At the GGA-PBE level, tetragonal Au4Ti (space group I4/m, no. 87) (remark: doubtful) shows a density of states within about 0.2 eV of the Fermi level of 0.463 states/eV per atom.
According to GGA-PBE, a (110)-oriented tetragonal MoN surface (space group I4/mmm, no. 139) (8.0 Å thin film) has a density of states within about 0.2 eV of the Fermi level of 0.505 states/eV per atom.